According to PBEsol, a chromium dopant on an indium site (Cr_In) in ZB InP (neutral defect with 3 unpaired electrons) (remark: its small supercell probably lowers the symmetry; rough, as its electronic state depends on the k-points; sensitive to a small gap between the defect's levels) has an on-site IFC of Cr (softest axis) of 10.5 eV/Å², an intermediate principal on-site spring constant k_mid of chromium of 10.5 eV/Å² and an on-site force constant of Cr along the stiffest direction of 10.9 eV/Å².